Simulation summary

## the aqueous cleavage of the Ge-O bond of Ge(GeH3)3-OH (a cluster model of germanium) by acid hydrolysis with H3O⁺, 3 further explicit waters, etchant at 1 mol/L, associative path
r2SCAN-D4/SMD//B3LYP-D4 results
remark: this method missed its lab check; the change with temperature is unreliable; the vibrations don't confirm a saddle
log10 of the Eyring rate per bond in s⁻¹ (80 °C, 1 mol/L of etchant): 6.7
log10 of the Eyring rate per bond in s⁻¹ (160 °C, 1 mol/L of etchant): 6.0

## aqueous oxidation of the Si-Ge bond of SiH2-Ge on an edge of a ten-atom cage cut from silicon and capped with H, as on a (100) face, with Si elsewhere (a cluster model of SiGe) by HO2⁻, reactants plus 3 explicit H2O, etchant conc. 1 M, multistep oxidative route
ωB97M-V/C-PCM//B3LYP-D4 results
remark: this method missed its lab check; the change with temperature is unreliable; ωB97M-V's barriers for Ge and SiGe are far above those from measured etch rates
log10 of the Eyring rate per bond in s⁻¹ (80 °C, 1 mol/L of etchant): 5.4